Computed values

RPBE//rev-vdW-DF2 gives atomic O adsorbed on Ru(10-15) precovered with 0.6 cymene per nm² (1.69 nm² cell, cymene: p-cymene) (remark: the same calculation in rev-vdW-DF2 missed its lab check on clean surfaces; the search may have missed a lower arrangement of the layer; the clean surface's cell may differ in width) a shift in adsorption energy vs. the clean surface (positive if weaker) of -0.08 eV.

optB88-vdW//rev-vdW-DF2 predicts that Mo(N(CH3)2)4/Mo(321) with 10.8 nm⁻² of preadsorbed O (supercell area of 1.67 nm²) (remark: the same calculation in rev-vdW-DF2 missed its lab check on clean surfaces; the layer rearranges into a higher form than its reference, and a lower one may exist; an adsorbed state may be short-lived) has a shift in adsorption energy vs. the clean surface (positive if weaker) of 0.66 eV.